Computed values

DFT (PBE) predicts that AsNi2PZn2 (space group No. 99) has an atomic volume of 13.7 Å^3/atom.
DFT-LDA gives silver (Ag) a mass density of 11.18 g/cm^3, an average distance from each atom to its closest neighbor of 2.829 Å, a lattice constant a of 4.001 Å and a mean bond length between the Ag site and its 12 nearest neighbours of 2.829 Å. In the lab, Ag (Fm-3m) shows a density of 10.5 g/cm³ (pure) and a = 4.09 Å (fcc, 300 K, derived from recommended density).
r²SCAN+D3(BJ) predicts that As2Ga3P (space group No. 156) (P3m1 order with 33% unlike pairs) has a calculated minimum direct band gap of 1.159 eV.
DFT (PBEsol) gives a freestanding sheet of Br2FeGaO2 (remark: doubtful) an EA of 5.86 eV.